Task: estimate the r²SCAN result for AlTiRh$_2$ (I4/mmm).
Answer: E$_f$ -1.08 eV/atom

Q: What does r2SCAN+rVV10 give for IrTi$_2$Te$_6$ (C2/m)?
A: The density of electronic states at ε$_F$ is 0.26 per eV per atom.

Q: What does r²SCAN give for Cu$_2$Ca$_3$ (P4/mbm)?
A: The incompressibility is 34 GPa.

Q: What does r2SCAN + spin-orbit coupling give for C28H24N2S2 (P-1)?
A: The spin splitting of the valence band is 0.00 meV, the spin-splitting parameter α of the valence band is 0.00 eV Å, the spin-splitting energy ΔE (CB) is 0.00 meV and the spin-splitting parameter α of the conduction band is 0.00 eV Å.

Task: estimate the r²SCAN result for CrBaN$_3$ (P2$_1$/m).
Answer: C46 1.3 GPa

Task: estimate the r²SCAN result for Y4SiSe3 (Cmmm).
Answer: average atomic basin volume of yttrium from Bader analysis 16.1 Å3, average atomic basin volume of silicon from Bader analysis 33.7 Å3 and average atomic basin volume of selenium from Bader analysis 32.4 Å3

Task: estimate the r²SCAN result for LaNiAg2 (Cmcm).
Answer: number of electrons in occupied 4d states per Ag atom 9.8 and occupied Ag 4d band center relative to the Fermi level -5.01 eV

Q: What does r2SCAN+rVV10 give for Bi$_2$Zr$_2$Ba (I4/mmm)?
A: The mean Bader effective charge Q$_B$ of Ba is 1.28 e, the mean Bader effective charge Q$_B$ of Zr is 0.89 e and the mean Bader effective charge Q$_B$ of Bi is -1.53 e.